Calculated properties

(0001) face of beta-Si3N4 bearing 6.0 NH2 and 6.0 NH species per square nanometre, Si atom (in Cl5Si2; bonded to 3 Cl and Si) of the adsorbed product of the step N-H* + Si2Cl6 → N-Si(SiCl3)Cl2* + HCl (SiCl3 = trichlorosilyl), adsorption density 0.67 nm⁻² by HSE06 ΔSCF on r2SCAN+rVV10 geometries (remark: not checked against measurements; the product may have lower forms) => core-level Si 2p3/2 binding-energy shift (relative to Si bonded to 3 Cl and Si in gaseous Si2Cl6) -1.75 eV
bare Ru(0001), C atom (bonded to 2 H and 2 C) of intact adsorbed Si(nPr)Cl3, coverage 0.99 per nm² by RPBE ΔSCF on r2SCAN+rVV10 geometries (remark: its lab check passed, but had no case like this; at best metastable, as a reacted form is lower) => core-level C 1s binding energy (from the Fermi level, calibrated to one measured line) 285.00 eV
low-density amorphous InGaZnO4 (5.53 g/cm³), In atom (bonded to 6 O; 2.85 Å from the defect) at interstitial H (charge -1; as a hydroxyl; nearest metals Ga at 2.4 Å, Ga at 2.5 Å, Zn at 2.5 Å, Zn at 2.7 Å and In at 2.9 Å) by HSE06 on r2SCAN geometries (remark: such values missed their lab check, which had only other elements; a learned potential made the glass; metals trap two of the electrons, and in HSE06 such forms are almost never as stable as charge +1; includes a lasting rearrangement of the glass) => quadrupole coupling C_Q of ¹¹⁵In -169 MHz
substrate-free ultrathin HfO2 film (polar orthorhombic Pmn21 parent phase, (101) orientation, 4 cation layers), indexed with a = 3.4 Å, b = 5.1 Å, c = 3.8 Å, no adsorbates, positive and negative faces defined by the polarization of the unrelaxed slab by r2SCAN+rVV10 (remark: not checked against measurements; the film left that phase as it relaxed, and what it became depends on the search) => mean bond length of O bound to 2 cations (at the polarization's positive face) 2.02 Å, mean Bader charge of O bound to 2 cations (at the polarization's positive face) -1.27 e, mean bond length of O bound to 3 cations (at the polarization's positive face) 2.05 Å, mean Bader charge of O bound to 3 cations (at the polarization's positive face) -1.28 e, mean bond length of O bound to 4 cations (at the polarization's positive face) 2.23 Å, mean Bader charge of O bound to 4 cations (at the polarization's positive face) -1.36 e
NiH (space group Fm-3m) by RPBE + Boltzmann transport with electron-phonon scattering (remark: the same calculation in r2SCAN missed its lab check on Hall coefficients for a constant mean free path) => ordinary weak-field Hall coefficient at 295 K (negative if electron-like) -0.183 ×10⁻¹⁰ m³/C, phonon-limited Hall mobility at 295 K 3.1 cm²/(V s)
In-substituted wurtzite AlN (33.3% cation-site substitution), (0001) growth plane, +3% biaxial strain, disorder represented by a single quasi-random Al32In16N48 supercell by r2SCAN+rVV10 (remark: not checked against measurements) => static permittivity perpendicular to c (at fixed strain) 9.83, static permittivity along c (at fixed strain) 11.22
amorphous SiO2 with 1.4 free OH per nm², reaction Si* + CH3COOH(g) → Si(CH3COO)* + H* (on O) at a top Si atom (originally bonded to 4 O), 1.45 nm² cell by r2SCAN+rVV10 (remark: not checked against measurements; one patch of a glass that a learned potential made; the site is in a strained three-membered ring; the surface is metastable, as it has a lower form) => reaction energy of the ligand's uptake -1.88 eV
(111)-oriented silicon in which every top surface atom carries one H atom, etch step (*Si)GeH2(OH) + H2O(g) → *SiH + GeH2(OH)2(g) (H2O breaking the last Ge-Si back bond), lateral cell size: 1.15 nm² by rev-vdW-DF2//r2SCAN+rVV10 (remark: not checked against measurements; the reference surface relaxed to a lower form) => adsorption energy before reaction (negative if bound) -0.35 eV, reaction energy (from the separated reactants to the separated products) 0.18 eV, reaction energy (from the separated reactants to the adsorbed products, before desorption) 0.01 eV, desorption energy of the gaseous product 0.17 eV
a-Al2O3 on a-InGaZn4O7, Zn atom (bonded to 4 O at 1.88 to 2.13 Å; 0.3 Å into the amorphous InGaZn4O7 from the interface) in a stack by HSE06 ΔSCF (remark: atoms' shifts narrowly missed their lab check; one small model of the interface) => core-level Zn 2p binding-energy shift (relative to the mean line inside the amorphous InGaZn4O7) 0.11 eV
reaction MoH2(cyclo[CCHCHCHCH])(Cp)* → MoH2(Cp)* + cyclo[CCHCHCHCH]* on Mo(321) by rev-vdW-DF2 (remark: this method puts whole depositions too far uphill) => reaction energy (each species adsorbed separately) -0.49 eV
Sc-doped antipolar orthorhombic Pbca HfO2 with 6.25% Sc on the cation sites and 1.56% charge-compensating O vacancies on the O sites, ε_xx = ε_yy = -3% referred to the polar phase's (001) plane, this phase's own lowest-energy orientation, one SQS realization, Hf30Sc2O63 by r2SCAN meta-GGA (remark: not checked against measurements) => shortest edge of the pseudocubic cell 4.879 Å, middle edge of the pseudocubic cell 5.083 Å, longest edge of the pseudocubic cell 5.273 Å
the transition state of the gas-phase reaction HfCpCl3 + SiF(OSiH3)3 → HfCl3F + Si(OSiH3)3(cyclo[CHCHCHCHCH]), singlet path; second reactant: a molecular model of a fluoride; surface modeled: silica by ωB97X-D3(BJ) => magnitude of the imaginary frequency 146 cm-1, total Hirshfeld charge on the first reactant's atoms 0.10 e
a free-standing (-101) film of 8 cation layers cut from monoclinic (P21/c) ZrO2, with 1 × (O added as a peroxide) on each face per 35 Å² cell by HSE06 on r2SCAN+rVV10 geometries (remark: not checked against measurements; the k-mesh can miss a band edge) => electron affinity (from the bulk band edge, face with the higher vacuum level) 3.78 eV, electron affinity (from the bulk band edge, face with the lower vacuum level) 2.55 eV
bare copper(111), reaction [C11H19O2]* + Ru(tmm)(CO)3 → [C11H19O2]Ru(tmm)(CO)2* + CO (Ru(tmm)(CO)3 = tricarbonyl(trimethylenemethane)ruthenium) at a full inhibitor layer of 2,2,6,6-tetramethyl-3,5-heptanedione (enol) (bound by Hthd → C11H19O2* + ½ H2; 1.3 per nm²), 1.48 nm² periodic slab model by r2SCAN+rVV10 (remark: not checked against measurements) => reaction energy (from the separated reactants to the adsorbed products) 0.36 eV, reaction energy (from the separated reactants to the separated products) 0.88 eV
non-crystalline SiO2 with 1 mol of OH per 6 mol of Si (simulation cell Si36O75H6), one Ar atom, lowest-energy site in one cell, centered 3.38 Å from the nearest atom of the pristine glass, shortest contact Ar–O 3.40 Å by r2SCAN on r2SCAN+rVV10 geometries (remark: not checked against measurements; the glass is a bond-switching model) => solution energy (from the free gas, negative if bound) -0.10 eV
conversion of cyclo[CH2CH2CHCHCH] to cyclopentadiene and atomic hydrogen (all species adsorbed) on the aluminum/iridium-terminated (110) plane of IrAl by RPBE//rev-vdW-DF2 => activation barrier from the adsorbed reactant 0.65 eV
gas-phase dissociative ionization e⁻ + BH3(NHMe2) → BH3⁺ + HNMe2 + 2 e⁻ by B2GP-PLYP-D3(BJ)//ωB97X-D3(BJ) (remark: not checked against measurements) => thermochemical threshold energy at 0 K 13.30 eV
wurtzite GaN (space group P63mc), Ni on Ga's site, charge -1, spin 1, about C1 symmetry, nucleus: N with 3 Ga at 1.91 Å and 1 Ni at 2.02 Å, 2.02 Å from the atom with the most spin by r2SCAN on HSE06 geometries => quadrupole coupling eQVzz/h of ¹⁴N -0.59 MHz, net spin on the atom (in its Voronoi cell) 0.085 electrons
amorphous indium gallium zinc oxide with an atomic ratio of In:Ga:Zn = 4:2:3, Zn atom (neighbours O at 1.93, 1.97, 2.05 and 2.05 Å; nearest metal Ga at 3.16 Å; 2.48 Å from the defect) at interstitial H (charge +1; as a hydroxyl; nearest metals Zn at 2.4 Å, Zn at 2.5 Å, Zn at 2.6 Å, In at 2.8 Å and In at 3.6 Å) by HSE06 on r2SCAN geometries (remark: such values missed their lab check; a learned potential made the glass; includes a lasting rearrangement of the glass) => quadrupole coupling C_Q of ⁶⁷Zn -11.0 MHz, field-gradient asymmetry η 0.77
indium gallium oxide (amorphous, 3 In per 1 Ga), In atom (with a share of the trapped electrons; neighbours O at 2.07, 2.09 and 2.20 Å; nearest metal In at 2.71 Å; 3.1 Å from the defect) at an O vacancy holding one H (charge -1; as H on metal; the missing O was bonded to 3 In and 1 Ga; nearest metals In at 2.0 Å, Ga at 2.1 Å, In at 2.5 Å, In at 3.3 Å and In at 3.6 Å) by HSE06 ΔSCF on r2SCAN geometries (remark: not checked against measurements; a learned potential made the glass; it may ionize in a larger cell; metals trap two of the electrons, and in HSE06 such forms are almost never as stable as charge +1; includes a lasting rearrangement of the glass; without the cell's charged background, about 0.2 eV higher per unit of positive charge) => core-level In 3d binding-energy shift (relative to its element's mean in the defect-free film) -0.80 eV
reaction Al(N(CH3)2)(Cp)* → Al(N(CH3)2)* + (Cp)* on Al-terminated γ-TiAl(110) by optB88-vdW//rev-vdW-DF2 (remark: this method puts whole depositions too far uphill) => reaction energy (each species adsorbed separately) 0.70 eV
gas-phase dissociative ionization e⁻ + InMe2(NEt2) → InMe2⁺ + NEt2 + 2 e⁻ by ωB97M-V//ωB97X-D3(BJ) (remark: not checked against measurements) => thermochemical threshold energy at 0 K 8.47 eV
bare beta-Ga2O3(010), reaction Ga(CF3COO)3* + 3 H* (on O) → Ga vacancy holding 3 H + Ga(CF3COO)3(g) at a top Ga atom (originally bonded to 3 O), in-plane supercell area: 1.37 nm2 by HSE06-D3(BJ)//r2SCAN+rVV10 (remark: not checked against measurements; a state may be metastable; crowded by its periodic images; the surface is metastable, as it has a lower form) => desorption energy of the etch product 5.22 eV
amorphous In-Ga-Zn oxide (In:Ga:Zn = 5:1:3), In atom (with a share of the trapped electrons; neighbours O at 2.26, 2.32, 2.47 and 2.51 Å; nearest metal Ga at 3.12 Å; 3.08 Å from the defect) at interstitial H (charge -1; as a hydroxyl; nearest metals Zn at 2.4 Å, In at 2.5 Å, In at 2.6 Å, In at 2.9 Å and In at 3.1 Å) by r2SCAN meta-GGA (remark: not checked against measurements; a learned potential made the glass; it may ionize in a larger cell; metals trap two of the electrons, and in HSE06 such forms are almost never as stable as charge +1; includes a lasting rearrangement of the glass; without the cell's charged background, about 0.2 eV higher per unit of positive charge; with the core hole its sign may differ) => initial-state In 1s binding-energy shift (relative to its element's mean in the defect-free film) 0.49 eV, initial-state In 1s binding-energy shift (relative to the same atom without the defect) -0.01 eV